1. Ag2Y (I4/mmm): r²SCAN net spin moment 0.0 μB per atom
2. In11MgO48W12 (Amm2): r2SCAN+U (remark: the magnetic order is undecided) net spin moment 0.0 μB per atom
3. NaSmO2 (I41/amd): r²SCAN (remark: 4f moments left out) net spin moment 0.0 μB per atom
4. lanthanum tantalate (P4/nbm): HSE06 net spin moment 0.0 μB per atom
5. S3ScSi (P-31m): r²SCAN net spin moment 0.0 μB per atom
6. CuPPtS2 (Cmc21): r²SCAN net spin moment 0.0 μB per atom
7. Ag2In9Sr3 (Immm): r²SCAN net spin moment 0.0 μB per atom
8. tetragonal TlInSe2 (I4/mcm): HSE06 net spin moment 0.0 μB per atom
9. La36O72SbW5 (P-1): PBEsol net spin moment 0.0 μB per atom
10. B2Bi4O9 (P21/c): r²SCAN net spin moment 0.0 μB per atom
11. Ga3Pt2 (P-3m1): PBEsol net spin moment 0.0 μB per atom
12. Bi3InO18Si6 (P3): r2SCANh net spin moment 0.0 μB per atom
13. Nd2OsSi2 (C2/m): r²SCAN (remark: 4f moments left out; the magnetic order is undecided) net spin moment 0.1 μB per atom
14. CrFeMgO4 (P4122): r2SCANh net spin moment 0.3 μB per atom
15. BaNiSi2 (Cmcm): r²SCAN net spin moment 0.0 μB per atom
16. Pt2Se (Pnma): r²SCAN net spin moment 0.0 μB per atom